Simulation summary

CeYZn₂As₂O₂ (space group P4mm) by DFT-r2SCAN -> net magnetization 0.1 μB per atom
Ge₂AsTe₄ (space group C2/m) by r²SCAN+rVV10 -> shortest Ge–Te distance 2.81 Å, shortest As–Te distance 2.88 Å
RbRuF6 (space group R-3m) by DFT-HSE06 -> computed direct band gap 3.93 eV
ScNi₂Al₄ (space group Pnma) by DFT-r2SCAN -> optical reflectivity R at 450 nm 50 %, optical reflectivity R at 550 nm 47 %, optical reflectivity R at 633 nm 47 %, optical reflectivity R at 650 nm 48 %
cubic BaCl₂ (space group Fm3̄m) by r²SCAN+rVV10 shifted to the HSE06 gap -> refractive index n (λ → ∞) 1.70, optical dielectric constant 2.88, index of refraction at 589 nm 1.72, Abbe's number 48, direct absorption edge (α = 1 μm⁻¹) 7.17 eV, computed absorption threshold measured from the band-gap energy 0.26 eV; vs measured: BaCl2 (monoclinic): refractive index = 1.7361 (single value)
Hf₅FeSb₂ (space group I4/mcm) by DFT-r2SCAN -> Sb 5p electron count per atom (filled states) 3.6, occupied Sb 5p band center relative to the Fermi level -3.95 eV
Hf₂VAl₃ (space group R3̄m) by DFT-r2SCAN -> product of resistivity and electron mean free path along the least favourable axis 78.6 ×10⁻¹⁶ Ω m²
Ba₂MnIr₃O₁₂ (space group R3̄m) by DFT-r2SCAN -> magnetization 0.096 T, DOS spin polarization at E_F -83 %
m-Li₂ZrO₃ by DFT-r2SCAN -> mean atoms-in-molecules (AIM) basin volume for Li 3.1 Å³, mean atoms-in-molecules (AIM) basin volume for Zr 9.8 Å³, mean atoms-in-molecules (AIM) basin volume for O 14.9 Å³
PbCrPa2O8 (space group Cmmm) by DFT-r2SCAN -> ΔH_f -2.9 eV/atom
CaPbIn₂O₆ (space group R3) by r²SCAN shifted to the HSE06 gap -> computed absorption threshold measured from the band-gap energy 0.41 eV, direct absorption edge (α = 10 μm⁻¹) 3.37 eV, 589 nm absorption coefficient due to k-conserving transitions 0.00 per μm, limiting efficiency of a 0.5-micrometre-thick solar cell based on the direct absorption spectrum 7.1 %
CsZnAmTe₃ (space group Cmcm) by r²SCAN+rVV10 -> Cs 5p electron count per atom (filled states) 6.0, occupied Cs 5p band center relative to the Fermi level -8.69 eV, Zn 3d electron count per atom (filled states) 10, occupied Zn 3d band center relative to the Fermi level -7.08 eV, Am 6d electron count per atom (filled states) 2.1, Am 5f electron count per atom (filled states) 6.6